Computed values

[DFT (r2SCAN)] cubic ScWTcOs (F-43m, #216): ε″ (interband, 0.5 eV) = 27, ε″ (interband, 0.75 eV) = 41, ε″ (interband, 1 eV) = 38, ε″ (interband, 1.25 eV) = 20, ε″ (interband, 1.5 eV) = 19, ε″ (interband, 2 eV) = 35
[DFT (r2SCAN)] monoclinic Pt3Au7 (C2/m, #12): hyperbolic window width = 0.00 eV, mean interband ε″ (800–2500 nm) = 36
[DFT (r2SCAN)] tetragonal Ti2Mn3Al (P4/mmm, #123): ε″ (interband, 3 eV) = 15, ε″ (interband, 5 eV) = 9.5
[r²SCAN+rVV10] cubic AgSc2Se4 (Fd-3m, #227): incompressibility = 65 GPa
[r²SCAN+U] triclinic Ni3(AsO4)2 (nickel orthoarsenate) (P-1, #2): average Bader volume of Ni = 9.2 Å^3, average Bader volume of As = 7.4 Å^3, average Bader volume of O = 12.2 Å^3
[DFT (r2SCAN)] monoclinic Li2PbSiSe4 (Cm, #8): E_above_hull = 6 meV atom⁻¹, energy of cohesion = 3.53 eV per atom, density ρ = 4.95 g cm⁻³, formation energy with SOC = -0.903 eV per atom
[DFT (r2SCAN)] monoclinic Al2Te2O7 (C2/c, #15): m*_h (16° off [10−1]) = 0.44 m_e, m*_h (9° off [101]) = 8.5 m_e, b-axis hole mass m_h,b = 21 m_e
[DFT (r2SCAN)] triclinic Nb8O3(PO4)(P2O7)7 (P1, #1): bulk/shear modulus ratio = 1.23, longitudinal sound velocity v_L = 5.50 km s⁻¹, shear sound velocity = 3.43 km s⁻¹, average sound velocity = 3.78 km s⁻¹, θ_D = 472 K, minimum lattice thermal conductivity κ_min = 1.2 W m⁻¹ K⁻¹
[r²SCAN+rVV10] triclinic C12H17NO2S4 (P-1, #2): formation energy from the elements = -0.13 eV per atom
[DFT (r2SCAN)] Ti4SnC2As (P-6m2): reflectance at a wavelength of 450 nm = 43 %, reflectance at a wavelength of 550 nm = 46 %, reflectance at a wavelength of 633 nm = 48 %, reflectance at a wavelength of 650 nm = 50 %
[r²SCAN+U] Pu2Br3Cl (C2/m): mean Bader effective charge Q_B of Pu = 1.53 e, mean Bader effective charge Q_B of Br = -0.75 e, mean Bader effective charge Q_B of Cl = -0.82 e
[DFT (r2SCAN)] orthorhombic ZrSnGe (Cmcm, #63): mean Bader effective charge Q_B of Zr = 1.39 e, mean Bader effective charge Q_B of Sn = -0.44 e, mean Bader effective charge Q_B of Ge = -0.95 e
[DFT (r2SCAN)] tetragonal Y2ScCSb (P4/mmm, #123): n(Y 4d) per atom summed over filled states = 2.2, n(Sc 3d) per atom summed over filled states = 1.8, normalized first moment of the occupied Sc 3d projected density of states about E_F = -2.22 eV, n(C 2p) per atom summed over filled states = 3.4, normalized first moment of the occupied C 2p projected density of states about E_F = -2.83 eV, n(Sb 5s) per atom summed over filled states = 1.5
[r²SCAN+rVV10] tetragonal Ba7AgSb2O2 (I4/mmm, #139): Ag-projected spin moment magnitude from a calculation with spin-orbit coupling = 0.33 μ_B
[r²SCAN+U] trigonal Ac3CuMn2O9 (P-3m1, #164): absolute value of eQV_zz/h at the manganese nucleus = 0.655 MHz, Mn NQR frequency ν_NQR (highest line) = 0.197 MHz
[r²SCAN+rVV10] monoclinic Sr3As2F (C2/c, #15): n(As 4s) per atom summed over filled states = 1.8, centroid of the occupied As 4s PDOS (E_VBM = 0) = -9.22 eV, n(As 4p) per atom summed over filled states = 4.7, centroid of the occupied As 4p PDOS (E_VBM = 0) = -1.15 eV, n(F 2p) per atom summed over filled states = 5.8, centroid of the occupied F 2p PDOS (E_VBM = 0) = -6.25 eV
[DFT (r2SCAN)] orthorhombic SrMg5Zn3 (Cmcm, #63): zz component of the Sr electric-field-gradient tensor in its principal axis system = 1.85 ×10²¹ V/m², (V_xx − V_yy)/V_zz at the Sr site = 0.01, absolute value of eQV_zz/h at the strontium nucleus = 13.6 MHz, Sr NQR frequency ν_NQR (highest line) = 2.27 MHz
[r²SCAN+rVV10] Ac4N3 (R-3m): density of states at the Fermi energy including spin-orbit interaction = 0.42 per eV per atom
[DFT (r2SCAN)] rhombohedral Ta2V3Ge (R-3m, #166): cell volume per atom = 14.9 A^3/atom
[r²SCAN+rVV10] monoclinic Rb2CeSb2O6 (C2/m, #12): cell volume per atom = 21.7 A^3/atom
[r²SCAN shifted to the HSE06 gap] orthorhombic Na2PdSe2 (Cmc21, #36): long-wavelength index of refraction = 2.65, optical dielectric constant = 7.03, RI at 589 nm = 3.42, long-wavelength Δn = 0.706, Δn(589 nm) = 1.208, direct optical absorption onset E_onset at 1 μm⁻¹ = 2.11 eV
[DFT (r2SCAN)] tetragonal Ta8Co (I4/mmm, #139): L* = 81, CIE a* = 2, CIE b* = 4, C* value in CIELAB color space = 4
[DFT (r2SCAN)] orthorhombic Y3Os (Pnma, #62): formation energy from the elements = -0.24 eV per atom
[DFT (r2SCAN)] hexagonal Co6RhPt (P-6m2, #187): incompressibility = 229 GPa